Computed values

V3Sb2Se3 [P-62m, hexagonal] was studied in SevenNet-0 (machine-learned potential), where its ΔH_f equals -0.13 eV per atom.